Calculated properties

Na2Mg2P3O9N (P2_13, #198) was studied in r2SCAN, where its highest phonon frequency equals 1215 cm-1, its highest longitudinal phonon frequency at gamma equals 1214 cm-1, its mean phonon frequency equals 486 cm-1, its Debye temperature of the mean phonon frequency equals 933 K, its widest phonon gap equals 127 cm-1 and its zero point energy equals 90.5 meV/atom.

Y3Mg2TiS8 (R-3m) was studied in r2SCAN, where its highest phonon frequency equals 389 cm-1, its highest longitudinal phonon frequency at gamma equals 389 cm-1, its mean phonon frequency equals 212 cm-1, its Debye temperature of the mean phonon frequency equals 407 K, its widest phonon gap equals 13 cm-1 and its zero point energy equals 39.4 meV/atom.

CdAlSbTe (R3m, #160) was studied in r2SCAN+rVV10, where its highest phonon frequency equals 322 cm-1, its highest longitudinal phonon frequency at gamma equals 321 cm-1, its mean phonon frequency equals 149 cm-1, its Debye temperature of the mean phonon frequency equals 286 K, its widest phonon gap equals 100 cm-1 and its zero point energy equals 27.7 meV/atom.

Nb4V2Si5 (Ibam, #72) was studied in r2SCAN, where its highest phonon frequency equals 461 cm-1, its mean phonon frequency equals 263 cm-1, its Debye temperature of the mean phonon frequency equals 504 K, its widest phonon gap equals 0 cm-1, its zero point energy equals 48.9 meV/atom and its isochoric specific heat at 298 K equals 0.386 J/(g K).